Q: What does DFT-PBE give for InHg₃ (Pmmn)?
A: The computed band gap E_g is 0.00 eV.